DFT results

At the DFT-PBEsol level, Al randomly substituted for W in WAl5 (P6322) (38% of W sites, equivalent to 6.2 per 100 total lattice sites) shows a typical W–W nearest-neighbor distance of 4.86 Å, a typical separation of W from its nearest Al neighbour of 2.74 Å and a typical Al–Al nearest-neighbor distance of 2.74 Å.

According to DFT-PBEsol, W randomly substituted for Si in tungsten silicide (I4/mmm) (9% of Si sites, equivalent to 5.8 per 100 total lattice sites) has a typical W–W nearest-neighbor distance of 2.74 Å, a typical separation of W from its nearest Si neighbour of 2.58 Å and a typical Si–Si nearest-neighbor distance of 2.60 Å.